Simulation summary

Q: What does harmonic transition-state theory on optB88-vdW//rev-vdW-DF2 give for the elementary step cyclo[C(C(CH)(CH2))CH(O)CHC(C)CHCH]* + O* -> cyclo[C(C(C)(CH2))CH(O)CHC(C)CHCH]* + OH* on the Ru(0001) surface (remark: the same calculation in rev-vdW-DF2 missed its lab check on barriers)?
A: The log10 of the forward rate coefficient in s⁻¹ per surface site at 200 °C, for unit coverages of the reactants is -2.7, the log10 of the forward rate coefficient in s⁻¹ per surface site at 300 °C, for unit coverages of the reactants is 0.0, the log10 of the forward rate coefficient in s⁻¹ per surface site at 400 °C, for unit coverages of the reactants is 2.0 and the log10 of the reverse rate constant in s⁻¹ at 300 °C, per site at unit coverages is 4.2.

Task: estimate the harmonic transition-state theory on r²SCAN+rVV10//rev-vdW-DF2 result for the reaction of adsorbed CH with adsorbed O to form adsorbed OH and adsorbed C on Rh(211) (remark: the same calculation in rev-vdW-DF2 missed its lab check on barriers; the slab's lower magnetic state isn't used).
Answer: log10 of the forward rate coefficient in s⁻¹ per surface site at 200 °C, for unit coverages of the reactants 2.8, log10 of the forward rate coefficient in s⁻¹ per surface site at 300 °C, for unit coverages of the reactants 4.5, log10 of the forward rate coefficient in s⁻¹ per surface site at 400 °C, for unit coverages of the reactants 5.8 and log10 of the reverse rate constant in s⁻¹ at 300 °C, per site at unit coverages 1.2

Q: What does harmonic transition-state theory on RPBE//rev-vdW-DF2 give for decomposition of surface-bound Mo(cyclo-C(CHCH3)CHCHCHCH) to adsorbed Mo and adsorbed cyclo-C(CHCH3)CHCHCHCH on molybdenum (110) (remark: the barrier may be far too high, as the path may not begin at the reactant's lowest pose)?
A: The decadic logarithm of the forward rate coefficient in s⁻¹ at 200 °C is 11.2, the decadic logarithm of the forward rate coefficient in s⁻¹ at 300 °C is 11.5, the decadic logarithm of the forward rate coefficient in s⁻¹ at 400 °C is 11.8 and the log10 of the reverse rate constant in s⁻¹ at 300 °C, per site at unit coverages is 9.5.

Q: What does harmonic transition-state theory on r²SCAN+rVV10//rev-vdW-DF2 give for SiIN(CH3)2* dissociation into SiN(CH3)2* and I* on the Si-terminated C49-TiSi2(021) surface (a < c < b) (remark: the same calculation in rev-vdW-DF2 missed its lab check on barriers)?
A: The decadic logarithm of the forward rate coefficient in s⁻¹ at 200 °C is 11.0, the decadic logarithm of the forward rate coefficient in s⁻¹ at 300 °C is 11.6, the decadic logarithm of the forward rate coefficient in s⁻¹ at 400 °C is 12.0 and the log10 of the reverse rate constant in s⁻¹ at 300 °C, per site at unit coverages is 3.8.